Calculated properties

Crystal & Symmetry & Case & Functional & Result \\
\hline
TaGeSi & Cmmm & - & HSE06 & average volume per atom 15.3 A^3/atom \\
NiRhAl2 & R3m & - & LDA & average volume per atom 13.2 A^3/atom \\
HfScAu8Zn2 & P-1 & - & r²SCAN & average volume per atom 17.5 A^3/atom \\
Ba2CuNiO4 & C2/m & -3% biaxial strain in the (001) plane & PBEsol & max. atomic spin moment m_s 0.479 μ_B; strain energy per atom 18.48 meV/atom; avg. in-plane stress (+ = tension) -6.713 GPa \\
TiAgAu & I4mm & - & LDA & density of states N(E) averaged over approximately E_F ± 0.2 eV 0.736 states/eV per atom; ⟨v_F⟩ 1.671 10⁵ m/s; spin polarization around the Fermi energy 13.80 %; max. atomic spin moment m_s 0.239 μ_B \\
MgYCu4 & F-43m & - & LDA & density of states N(E) averaged over approximately E_F ± 0.2 eV 0.453 states/eV per atom \\
Al2NP & Pmc21 & (010) plane strained biaxially by -1% & PET-OMat-S (machine-learned potential) & lattice thermal conductivity (κ_xx + κ_yy + κ_zz)/3 at room temperature 48.64 W/(m·K); average lattice thermal conductivity of the isotopically pure crystal at room temperature 48.65 W/(m·K) \\
Ba2AlNbO6 & Fm-3m & - & r²SCAN & ρ_calc 6.422 g cm⁻³; average distance from each atom to its closest neighbor 2.147 Å; length of lattice vector a 7.976 Å; Al-site bond length averaged over the 6 nearest neighbours 1.975 Å \\